DFT results

When HfW2C2 (R-3m, no. 166) is calculated with LAK (remark: doubtful: it includes the strain energy of another functional's geometry), the formation energy is -0.38 eV per atom. We ran vdW-DF3-opt2 on YPdZnSi2 (I-4m2, no. 119) (remark: doubtful: it includes the strain energy of another functional's geometry) and found that its formation energy is -0.74 eV per atom. We ran TM on Cd4SeS2Te (Pm, no. 6) and found that its formation energy is -0.50 eV per atom. When Mg2YIn5O2 (I4/mmm, no. 139) is calculated with MACE-MPA-0 (machine-learned potential), the formation energy is -0.60 eV per atom. When Ag8Al (I4/mmm, no. 139) is calculated with HSE06, the formation energy is -0.03 eV per atom. We ran PET-OMAD-S (machine-learned potential) on Li2InBiTe4 (P2/m, no. 10) and found that its formation energy is -0.52 eV per atom. When SrMoO3 (C2/m) is calculated with PBEsol, the formation energy is -2.50 eV per atom. Measurements on SrMoO3 (Pm-3m) find a formation enthalpy of -1280 kJ/mol. When Mg2LaCu2 (I4/mmm) is calculated with vdW-DF-cx (remark: doubtful: it includes the strain energy of another functional's geometry), the formation energy is -0.09 eV per atom.